Ba2RhPd in P-3m1, face: (1 0 0) by DFT (r2SCAN) => (100) surface energy (lowest-energy termination) 0.34 J/m2, Φ_(100) (most stable termination) 2.55 eV